## monoclinic Ti6Ni2N [No. 12], (1 0 0)-oriented surface, 15.1 Å film
r2SCAN results
surface energy: 2.58 J/m²